[harmonic transition-state theory on rev-vdW-DF2] the reaction SiF3N(CH3)2* → SiF2N(CH3)2* + F* on Si-terminated CoSi2(111) (remark: this method missed its lab check on barriers; the saddle is mainly another motion than the bond's breaking): log10 of the forward rate coefficient in s⁻¹ at 200 °C = 6.0, log10 of the forward rate coefficient in s⁻¹ at 300 °C = 6.9, log10 of the forward rate coefficient in s⁻¹ at 400 °C = 7.5, log10 of the reverse reaction rate per site in s⁻¹ at unit coverages and 300 °C = 1.8, log10 of the reaction probability per gas-surface collision at 300 °C = -6.3
[harmonic transition-state theory on rev-vdW-DF2] reaction Mo((CH3)3CNH2)((CH3)3CN)(NH2)* → Mo((CH3)3CN)(NH2)* + (CH3)3CNH2* on Mo/N-terminated β-Mo2N(001) (remark: this method missed its lab check on barriers; the saddle is mainly another motion than the bond's breaking): log10 of the forward rate coefficient in s⁻¹ at 200 °C = 8.8, log10 of the forward rate coefficient in s⁻¹ at 300 °C = 9.8, log10 of the forward rate coefficient in s⁻¹ at 400 °C = 10.5
[harmonic transition-state theory on rev-vdW-DF2] the reaction CCHCH2CHCCCH2CO* → CH2CCCHCH2CHC* + CO* on Ir(111) (remark: this method missed its lab check on barriers): log10 of the forward rate coefficient in s⁻¹ at 200 °C = 5.5, log10 of the forward rate coefficient in s⁻¹ at 300 °C = 7.0, log10 of the forward rate coefficient in s⁻¹ at 400 °C = 8.0, log10 of the reverse reaction rate per site in s⁻¹ at unit coverages and 300 °C = 1.4
[harmonic transition-state theory on RPBE//rev-vdW-DF2] AlH(CH3)2Br* + TiBr3* → Ti(CH3)Br3* + AlH(CH3)Br* step on the (110) surface of Al3Ti with Al termination (remark: the program warned about an electronic state): log10 of the forward rate constant in s⁻¹ at 200 °C, per site at unit coverages = 5.3, log10 of the forward rate constant in s⁻¹ at 300 °C, per site at unit coverages = 6.5, log10 of the forward rate constant in s⁻¹ at 400 °C, per site at unit coverages = 7.3, log10 of the reverse reaction rate per site in s⁻¹ at unit coverages and 300 °C = 4.5